First-principles data

According to LDA, Ruddlesden-Popper Ca2ZrO4 (stress-free, space group Pbca, the ideal Ruddlesden-Popper cell's axes a ≤ b, single domain at 0 K and fixed strain) has a lowest principal static permittivity of 15.3, a middle principal static permittivity of 22.1 and a highest principal static permittivity of 22.9.
At the PBEsol (partly with r2SCAN force constants) + T-matrix and Boltzmann transport level, the point defect Be_In in cubic diindium trioxide (off-center Be at the In(C2) site, charge state -1, defect density 1e20 cm⁻³, electron-phonon scattering not included) (remark: the same calculation in r2SCAN missed its lab check on dopants that give free carriers; the defect's scattering is probably a little low) shows a lattice thermal conductivity at 300 K (with only the defect's force-constant change) of 10.1 W/(m K).
According to HISS, substitutional N at the O site in a-InGaZnO with In:Ga:Zn = 10:1:1 (O site whose first coordination shell was In, Zn, In and In at 2.08, 2.09, 2.11 and 2.52 Å, respectively) (remark: a learned potential made the glass; not checked against measurements, and a related check on crystals missed; a single hole may be bound too weakly; one site in one model; may include the glass's own relaxation) has a transition level below conduction band (+1/0) of 0.75 eV, a transition level below conduction band (0/-1) of 1.04 eV, a transition level above valence band (+1/0) of 2.09 eV and a transition level above valence band (0/-1) of 1.81 eV.
According to transition-state theory on PBE0-D3(BJ) with Lindemann falloff, the gas-phase reaction Al(C2H5)2(dmap) → Al(CH3N(CH3)CHCH(CH3)O)(C2H5) + C2H6 (dmap: 1-dimethylamino-2-propoxide) (remark: the same calculation in ωB97M-V missed its lab check on main-group rates) has a log10 of the rate constant in s⁻¹ (300 °C, in 100 Pa of N2) of -8.7.
At the r²SCAN level, the B_i-O_i defect pair in copper (Cu) (Fm-3m, cubic) (108 atoms in the defect-free supercell) (remark: not checked against measurements; the lone B has another site of nearly the same energy) shows a binding energy (of the most stable configuration found, positive if they attract) of 0.213 eV.
At the r2SCAN on r2SCAN+rVV10 geometries level, a surface O atom (bonded to Si, and to Si of the adsorbate; accepting an H bond from O; 0.4 Å below the adsorbate-free surface's top heavy atom) beside the adsorbed product of the step O-H* + SiPh(OMe)3 → O-SiPh(OMe)2* + MeOH on a-SiO2 functionalized with OH at 4.1 groups/nm² (θ = 0.69 nm⁻²) (remark: one small patch, and a learned potential made the glass; the surface is metastable, as it has a lower form; the product may have lower forms) shows a Bader charge of O (ground state) of -1.62 e and a Bader charge of O (with the core hole, counting its charge) of -0.92 e.
At the r2SCAN-D4//ωB97X-D3(BJ) level, the gas-phase dissociative electron attachment e⁻ + ZrEtCl → ZrEt⁻ + Cl (remark: not checked against measurements; a ground state's spin is unsure) shows a thermochemical threshold energy at 0 K of 4.79 eV.
According to HSE06 on r2SCAN geometries, an O atom (bonded to 3 Ga; 2.91 Å from the defect) at an O vacancy (charge +2; the missing O was bonded to 3 Ga; nearest metals Ga at 2.1 Å, Ga at 2.6 Å, Ga at 2.7 Å, Ga at 3.1 Å and Ga at 3.4 Å) in amorphous In-Ga oxide (In:Ga = 1:5) (remark: such values missed their lab check; a learned potential made the glass; includes a lasting rearrangement of the glass) has a quadrupole coupling C_Q of ¹⁷O of 6.87 MHz.